Calculated properties

crystal & system & functional & remark & total cross section for ionization by electron impact at 10 eV [Å²] & total cross section for ionization by electron impact at 12 eV [Å²] & total cross section for ionization by electron impact at 15 eV [Å²] & total cross section for ionization by electron impact at 20 eV [Å²] & total cross section for ionization by electron impact at 30 eV [Å²] & total cross section for ionization by electron impact at 50 eV [Å²] \\
\hline
gaseous AlCpMe2 & name: (cyclopentadienyl)dimethylaluminium & binary-encounter-Bethe (BEB) theory on Hartree-Fock orbitals with an ωB97M-V threshold & not checked against measurements & 0.476 & 1.40 & 3.30 & 7.65 & 13.9 & 18.8 \\